Simulation summary

r2SCAN gives Cd3Te2S [P3m1] a net moment of 0.00 μB/atom.
r2SCAN gives a (001) slab of B5C2N5 [P2/c, monoclinic] a surface energy of 0.05 J/m2.